Simulation summary

CdGa4Sb4Se (Cm, No. 8) / DFT (r2SCAN) / shear modulus: 30 GPa / Young modulus: 75 GPa
rock-salt AsSn / the bands' velocities (r²SCAN, with PBEsol's spin-orbit correction) / ħω_p (r2SCAN, incl. any SOC correction): 8.77 eV
chromium arsenide CrAs (P6_3/mmc, No. 194), (11-23) face / DFT (r2SCAN) / work function φ: 4.6 eV
dysprosium cobalt boride DyCoB4 (Pbam, No. 55) / DFT (r2SCAN) (remark: 4f moments left out) / maximum local magnetic moment: 0.94 μB / μ0M: 0.00 T / spin polarization ratio at the Fermi energy (absolute value): 0.00 % / energy of the lowest non-ferromagnetic order relative to the ferromagnetic state: -24 meV per magnetic atom
zinc-blende CdTe (F-43m), temperature: 300, mass of: Te, mass: 209.0 / Boltzmann equation in r²SCAN, with Te's mass set to 209 / r2SCAN Boltzmann-transport lattice thermal conductivity κ_lat at 300 K, averaged over x, y and z, with the mass of one element artificially changed: 6.57 W m⁻¹ K⁻¹ / lattice thermal conductivity along the most conductive direction at 300 K (BTE, r2SCAN, atomic mass of one element changed): 6.57 W m⁻¹ K⁻¹ / lattice thermal conductivity along the least conductive direction at 300 K (BTE, r2SCAN, one element's atomic mass modified): 6.57 W m⁻¹ K⁻¹ / lattice thermal conductivity anisotropy κ_max/κ_min at 300 K with one element's mass changed (BTE, r2SCAN): 1.00 / direction-averaged κL at 300 K without isotope scattering (r2SCAN phonon BTE, modified atomic mass for one element): 6.70 W m⁻¹ K⁻¹ / average phonon linewidth-to-frequency ratio at 300 K from the r2SCAN Boltzmann transport equation with the mass of one element modified: 1.90 %
mercury cadmium sulfide HgCd2S3 (Cmc2_1, No. 36), temperature: 300 / Boltzmann equation in r²SCAN / directionally averaged lattice thermal conductivity κL at 300 K from the r2SCAN phonon BTE: 1.61 W m⁻¹ K⁻¹ / worst-direction phonon thermal conductivity kph at 300 K (Boltzmann transport, r2SCAN): 1.48 W m⁻¹ K⁻¹ / κL,max/κL,min at 300 K (r2SCAN, BTE): 1.20 / mode-averaged phonon linewidth normalized by frequency at 300 K with the r2SCAN meta-GGA: 2.5 % / relative coherence contribution to the lattice thermal conductivity at 300 K (r2SCAN): 7.25 %
Hf2Si (I4/mcm) / HSE06, intrinsic part, bands filled at 300 K / σSH (HSE06): -228 ħ/e S/cm / SHC for spin along the spin-current direction (HSE06): 108 ħ/e S/cm
KPd2Pb (Pmmn) / G₀W₀@r²SCAN / excited-electron lifetime at 2 eV from one-shot GW: 5.4 fs / inelastic mean free path (IMFP) of 2 eV electrons from G₀W₀: 3.3 nm / inelastic mean free path (IMFP) of 5 eV electrons from G₀W₀: 0.9 nm / G0W0 hole lifetime at 2 eV: 5.2 fs / hot-hole inelastic mean free path λh at 2 eV from one-shot GW: 0.7 nm